Compound, System, Method, Remark, Adsorption energy before reaction (negative if bound) [eV], Reaction energy (from the separated reactants to the product) [eV]
(2×1)-reconstructed Si(001) slab with the remaining surface sites capped by H atoms, "reaction PCl3(g) → PCl2* + Cl* (dissociative adsorption) at the two atoms of one dimer (bare Si and bare Si), 2.36 nm² supercell", rev-vdW-DF2//r²SCAN+rVV10, not checked against measurements, -0.90, -2.97